First-principles data

Compound  Symmetry  Functional  Result
Ga2AgSrGe  No. 44  r²SCAN  bulk modulus 61 GPa
Pa2Li3KSe6  No. 12  r2SCAN+rVV10 shifted to the HSE06 gap  computed onset above band gap 0.07 eV; onset of direct absorption at 10 per μm 4.08 eV; direct absorption at 589 nm 0.42 per μm; efficiency of an ideal solar cell 0.5 μm thick by direct absorption 16.8 %
Pd2Ca3P3  No. 63  r²SCAN  elastic constant (C11) 160 GPa; elastic constant (C12) 46.0 GPa; elastic constant (C13) 43.5 GPa; elastic constant (C22) 122 GPa; elastic constant (C23) 45.9 GPa; elastic constant (C33) 114 GPa
PtRuZr2Sb2  No. 122  r²SCAN  bulk modulus 149 GPa